[RPBE on rescaled r2SCAN geometries] TiN (titanium mononitride) in Fm-3m, freestanding (100) thin film (t = 1.06 nm), 5-atomic-layer slab, ordered O adsorption on the top side at a coverage of 5.6 × 10¹⁴ atoms/cm², conduction along [001] at 300 K (remark: not checked against measurements; partly reconstructed from the ideal cut): ballistic-limit G/W (chemical potential shift Δμ = -0.2 eV) = 10.9 G₀/nm, ballistic-limit G/W (chemical potential shift Δμ = -0.1 eV) = 11.1 G₀/nm, ballistic-limit G/W (chemical potential shift Δμ = +0.1 eV) = 12.5 G₀/nm, ballistic-limit G/W (chemical potential shift Δμ = +0.2 eV) = 13.7 G₀/nm
[HSE] V_O + 2H defect close to the HfO2/Ge(001) interface, in amorphous HfO2, 0.4 Å from interface 1, where the upper (001) face of Ge meets HfO2 (remark: one site in one model; its rebonding leaves an atom further out short of a bond): integrated spin density in charge state -1 = 1 Bohr magnetons, highest Hirshfeld atomic spin density, on Ge, q = -1 = 0.20 Bohr magnetons
[rev-vdW-DF2] (101) surface of α-cristobalite SiO2 with 4.9 Q³ silanols/nm², band of the O-H stretch of hydrogen-bonded OH bonded to Si (the lower in wavenumber of 2 such; one mode per cell) at the reacting site after the step O-H* + SiMe3(NEt2) → O-SiMe2(NEt2)* + CH4, lateral cell size 1.6 nm² (remark: such values missed their lab check in r2SCAN+rVV10; the product may have lower forms): ω_harm = 2322 cm-1
[PBEsol on r2SCAN geometries] PtAl2 (platinum dialuminide) in Fm-3m, Os substitutional on Pt, chemical potentials bounded by the elemental phases or spontaneous vacancy formation, competing compounds not considered (remark: not checked against measurements): solution energy of Os under Pt-rich conditions, relative to bulk Os = 2.25 eV, solution energy of Os under Al-rich conditions, relative to bulk Os = -0.35 eV
[GGA-PBEsol] (Pb, H) co-doped anatase TiO2 (1 Pb_Ti + 2 H_i in 16 f.u.), energetically most favorable arrangement found, stress-free cell (C2), referred to ideal anatase axes with a ≤ b, mechanically clamped single-domain response at 0 K (remark: the same calculation in r2SCAN+rVV10 missed its lab check): average total (electronic + ionic) dielectric constant = 40.9, static ε_r (E ∥ a) = 46.2, static relative permittivity along the b axis = 46.2, static relative permittivity along the c axis = 30.3
[DD-RSH-CAM] Al3YN4 in Cm, Sc substitutional on Y, ordered phase of the alloy (remark: this charge state isn't settled): minimum Sc–N interatomic distance in charge state +2 = 2.00 Å, off-centre displacement of the Sc atom at charge +2 = 0.28 Å, minimum Sc–N interatomic distance in charge state +1 = 2.00 Å, off-centre displacement of the Sc atom at charge +1 = 0.05 Å, minimum Sc–N interatomic distance in charge state 0 = 2.00 Å, off-centre displacement of the Sc atom at charge 0 = 0.01 Å
[harmonic transition-state theory on rev-vdW-DF2] reaction [CH3][N]1[SiH]2[N]([CH3])[C]12[CH3]* → [CH3][N]1[Si]2[N]([CH3])[C]12[CH3]* + H* on Co(0001) (remark: this method missed its lab check on barriers; it probably has a faster way to split): common logarithm of the rate constant of the back reaction in s⁻¹ per site, at 300 °C and unit coverages = 10.9, common logarithm of the reaction probability per molecule striking the surface from the gas at 300 °C = 0.0
[HISS] Ge (germanium), N substitutional adjacent to an interstitial O atom, spin magnetic moments of 1 and 0 μB in charge states 0 and -1, respectively (remark: such values missed their lab check): relaxation energy in charge state 0, from the equilibrium geometry of charge state -1 = 0.39 eV, S_HR in charge state 0, from the geometry of charge state -1 = 26, ħΩ (charge 0, 0/-1 configuration coordinate) = 15 meV, relaxation energy in charge state -1, from the equilibrium geometry of charge state 0 = 0.36 eV, S_HR in charge state -1, from the geometry of charge state 0 = 23, ħΩ (charge -1, 0/-1 configuration coordinate) = 15 meV
[r2SCAN+rVV10] an adatom of Ca on free-standing monolayer 2H-WS2: stable charge state at midgap Fermi level = 1 e
[ωB97M-V/SMD//B3LYP-D4] the aqueous oxidation of the Zn-Te bond of Zn(OH)(H2O)2-TeH (a cluster model of ZnTe) by Br2, 3 further explicit waters, etchant at 1 mol/L, multistep oxidation (remark: this method missed its lab check; the vibrations don't confirm a saddle; includes the metal's uptake of water; the metal may hold too few waters): Gibbs energy of the fourth transition state relative to the separated reactants (Zn-Br forms and Zn-Te breaks, 25 °C) = -149.9 kJ/mol
[RPBE//rev-vdW-DF2] the reaction N(CH3)2* → CH3NCH2* + H* on Al-terminated Al3Ta(110) precovered with 8.6 O per nm², 1.4 nm² cell (remark: the layer has a lower arrangement that the search missed; the surface itself rearranges; counts from the reactant's rearranged layer; the search may have missed a lower arrangement of the layer): TS energy shift, covered minus clean surface, gas-referenced = -0.21 eV
[ωB97X-D3(BJ)] TS for gas-phase activation of HBr by Pt(CH3)2(CO) via oxidative addition to form PtH(CH3)2Br(CO), singlet-state reaction: imaginary frequency ν‡ (absolute value) = 458 cm-1, Hirshfeld charge of the first reactant fragment = 0.14 e
[HISS] V_O–F complex near the a-HfO2/a-SiO2 interface, model 2, a-HfO2 side of interface 1, d = 1.0 Å (remark: one site in one model; a lower structure may be missing; not checked against measurements): detachment energy of fluorine as a free atom when the Fermi level lies at the valence band edge of amorphous HfO2 = 2.81 eV, energy released on binding a free F atom, with the Fermi level at mid-gap of amorphous HfO2 = 5.99 eV
[RPBE//r2SCAN+rVV10] F-covered monoclinic ZrO2(-111), 18.0 F atoms/nm², ligand transfer F* + Ga(CH3)3 → CH3* + GaF(CH3)2, which hands CH3 to a top Zr atom (originally bonded to 5 F and 3 O), lateral cell area of 1.33 nm² (remark: not checked against measurements; the starting site has a lower form; the surface is metastable, as it has a lower form): energy of the lowest-energy bound state located relative to the separated reactants = 0.46 eV, reaction energy from the most strongly bound state found to the separated products = 0.61 eV
[RPBE] TiSi in Pnma, Si on Ti's site paired with one Ti vacancy (remark: the same calculation in r2SCAN missed its lab check on diffusion in compounds; a lower path may exist): diffusion barrier along [100] with the lowest metastable state along the pathway as the energy zero = 3.10 eV
[rev-vdW-DF2] hydroxylated α-Al2O3(0001) slab bearing 15.3 bridging OH per square nanometer of surface, band of the symmetric Si-C stretch of CH3 bonded to Si (one mode per cell) at the reacting site after the step O-H* + O-SiMe2(NMe2)* → (O)2SiMe2* + HNMe2 (earlier: SiMe2(NMe2)2 binds at O-H and loses NMe2 as HNMe2), lateral cell size 1.4 nm² (remark: such values missed their lab check in r2SCAN+rVV10; the product may have lower forms): ω_harm = 688 cm-1
[rev-vdW-DF2] clean (111) surface of aluminum, band of the antisymmetric deformation of CH3 bonded to Si (mixed with the umbrella of CH3 bonded to N; 7 modes per cell) at the reacting site before the step SiMe3* → SiMe2* + Me* (earlier: SiMe3(NMe2) dissociates at its bond to NMe2), lateral cell size 1.1 nm² (remark: not checked against measurements): surface-normal component of the infrared intensity per cell = 2.1 km/mol
[HSE] GaN (gallium(III) nitride), interstitial Ru atom, charge +1, spin 1/2, about Cs symmetry, nucleus: N with 4 Ga at 1.92 to 2.03 Å and 1 Ru at 2.50 Å, 2.5 Å from the atom with the most spin (remark: this charge is never the stable one): ¹⁴N Fermi contact hyperfine constant = 60.8 MHz, nitrogen-14 anisotropic hyperfine parameter (A∥ − a)/2 = 5.61 MHz, spin density integrated over the atom's Voronoi cell = 0.125 electrons, spin-up minus spin-down s occupation in the atom's PAW sphere = 0.020 electrons, p contribution to the site's PAW-sphere spin magnetisation = 0.077 electrons
[r2SCAN-D4/SMD//B3LYP-D4] H3PO4-assisted hydrolysis of the Si–O bond in the silicon oxynitride cluster model Si(OH)3-OSi(NH2)3 in aqueous solution, 3 additional explicit water molecules, 1 M etchant, associative mechanism (remark: this method missed its lab check; the change with temperature is unreliable): log10 of the per-bond transition state theory rate in s⁻¹ at 80 °C in 1 M etchant = 0.1, log10 of the per-bond transition state theory rate in s⁻¹ at 160 °C in 1 M etchant = 2.4
[r²SCAN] amorphous multicomponent oxide with In, Ga and Zn cations in a mole ratio of 2:1:2, In atom (bonded to 5 O; 3.30 Å from the defect) at an O vacancy (charge 0; the missing O was bonded to 1 In, 1 Ga and 1 Zn; nearest metals Ga at 1.6 Å, In at 1.6 Å, Zn at 2.0 Å, In at 3.3 Å and Zn at 3.4 Å) (remark: not checked against measurements; a learned potential made the glass; with the core hole its sign may differ): In 1s binding energy shift in the initial-state approximation, relative to the In mean in the pristine film = -0.13 eV, change in the atom's initial-state In 1s binding energy on introducing the defect = 0.07 eV
[LAK on r2SCAN geometries] amorphous multicomponent oxide with In, Ga and Zn cations in a mole ratio of 3:1:2, In atom (neighbours O at 2.05, 2.06, 2.13, 2.17 and 2.20 Å; nearest metal In at 3.38 Å; 5.12 Å from the defect) at an O vacancy with one H 2.7 Å away (charge 0; as H on metal; the missing O was bonded to 1 In, 1 Ga and 2 Zn; the metals nearest to the vacant site are Ga at 1.7 Å, In at 2.0 Å, Zn at 2.8 Å, Zn at 3.0 Å and Zn at 3.0 Å) (remark: a learned potential made the glass; it may ionize in a larger cell; this form is never the stable one in HSE06): s-like net spin within the atom's PAW radius = 0.003 electrons, p spin population ρ_p inside the atom's PAW sphere = 0.003 electrons, local d spin magnetization in the PAW sphere = 0.001 electrons
[r2SCAN ΔSCF on r2SCAN+rVV10 geometries] AlN(0001) slab with three F adatoms per four first-layer Al atoms, surface Al atom (bonded to 3 N, and to N of the adsorbate; 1.9 Å below the adsorbate-free surface's top heavy atom) beside intact adsorbed aniline, surface coverage 1.00 nm⁻² (remark: its lab check passed, but had no case like this; the slab has an unscreened polarization field; the slab's own field lowers the top's lines by roughly 0.55 eV against the substrate's; a bond of the surface opens): Al 2p3/2 binding energy shift relative to the substrate peak = 0.06 eV, initial-state part of BE(Al 2p3/2) − BE(substrate Al 2p3/2) = -0.05 eV
[transition-state theory with Eckart tunneling on PBE0-D3(BJ)//ωB97X-D3(BJ)] gas-phase protolysis Ru(CH2CHCH2)2(cod) + CH3OH → Ru(CH2CHCH2)(CH3O)(cod) + CH3CHCH2, cod: 1,5-cyclooctadiene (remark: the same calculation in ωB97M-V missed its lab check on rates): decadic logarithm of the reaction rate constant in cm³ per molecule per second at 100 °C in the high-pressure limit = -25.9, decadic logarithm of the reaction rate constant in cm³ per molecule per second at 200 °C in the high-pressure limit = -23.5, decadic logarithm of the reaction rate constant in cm³ per molecule per second at 300 °C in the high-pressure limit = -21.9, decadic logarithm of the reaction rate constant in cm³ per molecule per second at 400 °C in the high-pressure limit = -20.8
[rev-vdW-DF2] H-capped diamond(111), each top C atom bonded to exactly one H, ordered monolayer of the alkene C12H7F17 (C-H* + R-CH=CH2 → C-CH2CH2R*, R = 1H,1H,2H,2H-perfluorodecyl), Γ = 3.04 molecules nm⁻², 1/cell: tail gauche bond count = 0 per cell, average number of bonds between adsorbate and surface, N_b = 1 per molecule, bond length from the molecule's C to the surface's C = 1.60 Å